Formula, System, Functional, Remark, Result
TiN(111)/o-Hf₀.₅Zr₀.₅O₂/TiN(111) capacitor with 5.6 excess O atoms/nm², "interstitial H (2.5 Å into the orthorhombic Hf0.5Zr0.5O2 from the electrode's outer plane that the polarization points towards; nearest its centre are H at 0.0 Å, Hf at 2.0 Å and Hf at 2.0 Å) in a stack", PBEsol on r2SCAN geometries, atoms' shifts narrowly missed their lab check; one small model of the interface; the oxide has a head-to-head domain wall, "defect-induced Hf 4f XPS binding energy shift in the initial-state approximation for the one atom of the lower-valued of 2 types located 2.0 Å from the center of the defect -0.41 eV; defect-induced ΔEB(Hf 4f) (initial state, one atom 2.0 Å from the defect center, higher of 2 distinct values there) -0.27 eV; O 1s ΔBE due to the defect (initial state, single atom, r = 2.1 Å from the defect centre) -0.40 eV; O 1s ΔBE due to the defect (initial state, single atom, r = 2.2 Å from the defect centre) -0.20 eV; defect-induced O 1s XPS binding energy shift in the initial-state approximation for the one atom of the lower-valued of 2 types located 2.3 Å from the center of the defect -0.09 eV; defect-induced O 1s XPS binding energy shift in the initial-state approximation, averaged over the 2 atoms forming the higher-valued of 2 sets located 2.3 Å from the center of the defect 0.01 eV"
O-enriched TiN(001)/monoclinic HfO₂(010)/TiN(001) heterostructure (O excess of 7.5 nm⁻²), "Al on Hf's site (3.4 Å into the monoclinic HfO2(010) from the electrode's outer plane; nearest its centre are Al at 0.0 Å, O at 1.8 Å and O at 1.8 Å) in a stack", PBEsol on r2SCAN geometries, atoms' shifts narrowly missed their lab check; one small model of the interface, "Hf 4f ΔBE due to the defect (initial state, single atom, r = 3.4 Å from the defect centre) -0.12 eV; Hf 4f ΔBE due to the defect (initial state, single atom, r = 3.5 Å from the defect centre) -0.02 eV; Ti 2p ΔBE due to the defect (initial state, single atom, r = 3.5 Å from the defect centre) -0.01 eV"
(001)-oriented monoclinic HfO₂ on amorphous SiO₂, "O vacancy (charge +1; spin moment 1 μB; 1.5 Å into the monoclinic HfO2 from the interface; nearest its centre are Hf at 2.2 Å, Hf at 2.2 Å and O at 2.4 Å) in a stack", PBEsol on HSE06 geometries, atoms' shifts narrowly missed their lab check; one small model of the interface, "defect-induced Hf 4f XPS binding energy shift in the initial-state approximation for the one atom of the lower-valued of 2 types located 2.2 Å from the center of the defect 0.38 eV; defect-induced ΔEB(Hf 4f) (initial state, one atom 2.2 Å from the defect center, higher of 2 distinct values there) 0.55 eV; O 1s ΔBE due to the defect (initial state, single atom, r = 2.4 Å from the defect centre) 0.60 eV; Hf 4f ΔBE due to the defect (initial state, single atom, r = 2.4 Å from the defect centre) 0.16 eV; defect-induced initial-state O 1s binding-energy shift averaged over 2 atoms 2.6 Å from the defect center 0.37 eV; defect-induced O 1s core-level binding energy shift (initial-state approximation, mean of 3 atoms at 3.0 Å from the defect centre, lower-valued of 2 groups there) 0.28 eV"
"MIM capacitor with TiN(001) electrodes, amorphous HfO₂ and amorphous SiO₂ dielectrics and 1.7 added O per nm²", "Al on N's site (2.3 Å into the amorphous HfO2 from the electrode's outer plane; nearest its centre are Al at 0.0 Å, O at 1.9 Å and O at 1.9 Å) in a stack", PBEsol on r2SCAN geometries, atoms' shifts narrowly missed their lab check; one small model of the interface; includes a wider rearrangement of the stack; atoms move off their sites, "defect-induced initial-state Hf 4f binding-energy shift averaged over 2 atoms 3.1 Å from the defect center 0.32 eV; Ti 2p ΔBE due to the defect (initial state, single atom, r = 3.1 Å from the defect centre) -0.54 eV; Ti 2p ΔBE due to the defect (initial state, single atom, r = 3.2 Å from the defect centre) -0.45 eV; Ti 2p ΔBE due to the defect (initial state, single atom, r = 3.3 Å from the defect centre) -0.31 eV; Ti 2p ΔBE due to the defect (initial state, single atom, r = 3.4 Å from the defect centre) -0.64 eV; N 1s ΔBE due to the defect (initial state, single atom, r = 3.6 Å from the defect centre) 0.03 eV"